Calculated properties

One impact of a neutral 5 eV Cl atom on Si(100)-(2×1) surface with all dimers doubly occupied by F (one per dimer atom) (incident along the normal, on a line that passes 1.31 Å from Si 2.5 Å below the top and 0.63 Å from Si 3.9 Å below the top, slab at 0 K) was studied in r2SCAN+rVV10 on r2SCAN geometries (remark: not checked against measurements; one trajectory, not a mean), where its lasting energy change (of the relaxed slab holding the Cl and whatever left it, at rest, over the untouched slab and the free projectile) equals -2.26 eV.
One impact of a neutral 25 eV Ar atom on chlorinated monoclinic HfO2(-111), with 2.3 terminal Cl and 6.9 bridging Cl per nm² (incident along the normal, aimed at a point 0.1 Å from the highest atom, which is Cl, on a line that passes 0.07 Å from Cl 2.1 Å above the top and 0.70 Å from Hf 0.2 Å below the top, slab at 0 K) was studied in PBEsol on r2SCAN geometries (remark: not checked against measurements; one trajectory, not a mean), where its ΔE from the pre-impact slab and free projectile to the relaxed slab and everything that left it, at rest equals 1.57 eV.